DFT results

Crystal & Space group & Method & Remark & Result \\
\hline
LiRbGeF$_6$ & P312 & SCAN+rVV10 & doubtful & hole mass (harmonic mean over directions) 7.200 m_e \\
Zn$_6$SeTe$_5$ & P3m1 & PET-OMat-S (machine-learned potential) & without LO-TO splitting & highest zone-center phonon 209 cm⁻¹ \\